crystal  symmetry  functional  remark  enthalpy of formation [eV atom⁻¹]
TaW₂CN₂  Amm2, orthorhombic  BLYP  doubtful: it includes the strain energy of another functional's geometry  -0.48